{"compound": "corundum (aluminum(III) oxide)", "system": "Pt(i) migration, path: the lowest for long-range travel, charge +2", "method": "HSE06", "remark": "a change of spin could lower the barrier; a rival form or path lies close; the supercell may bias an open shell's anisotropy; not checked against measurements", "rate of change of the diffusion barrier with equibiaxial tensile strain in the (001) plane [meV/%]": 62, "smallest signed change in migration barrier per unit tensile strain over all orientations, uniaxial stress along [100] [meV/%]": -17, "maximum strain derivative of the migration barrier over orientations, uniaxial stress along [100] (tensile strain positive) [meV/%]": 74}
{"compound": "gallium mononitride", "system": "Fe(i) migration, path: the lowest for long-range travel within one plane, charge +1", "method": "PBEsol", "remark": "a rival form or path lies close; the supercell may bias an open shell's anisotropy; not checked against measurements", "rate of change of the diffusion barrier with equibiaxial tensile strain in the (001) plane [meV/%]": -33, "smallest signed change in migration barrier per unit tensile strain over all orientations, uniaxial stress along [100] [meV/%]": -36, "maximum strain derivative of the migration barrier over orientations, uniaxial stress along [100] (tensile strain positive) [meV/%]": 29}
{"compound": "CaF2", "space_group": "Fm-3m", "system": "V migration by the interstitial mechanism, path: the lowest for long-range travel, charge +2", "method": "PBEsol", "remark": "depends on the cell's size; the supercell may bias an open shell's anisotropy; not checked against measurements", "rate of change of the diffusion barrier with equibiaxial tensile strain in the (001) plane, lowest value over orientations [meV/%]": -125, "rate of change of the diffusion barrier with equibiaxial tensile strain in the (001) plane, highest value over orientations [meV/%]": -64, "smallest signed change in migration barrier per unit tensile strain over all orientations, uniaxial stress along [110] [meV/%]": -116, "maximum strain derivative of the migration barrier over orientations, uniaxial stress along [110] (tensile strain positive) [meV/%]": 59}
{"compound": "rhombohedral LaAlO3", "space_group": "R-3c", "system": "V migration by the interstitial mechanism, path: the lowest for long-range travel along one line, charge +2", "method": "PBEsol", "remark": "rough, as the host's stress is far from linear; a rival form or path lies close; the supercell may bias an open shell's anisotropy; not checked against measurements", "rate of change of the diffusion barrier with equibiaxial tensile strain in the (001) plane [meV/%]": -157, "smallest signed change in migration barrier per unit tensile strain over all orientations, uniaxial stress along [100] [meV/%]": -292, "maximum strain derivative of the migration barrier over orientations, uniaxial stress along [100] (tensile strain positive) [meV/%]": 154}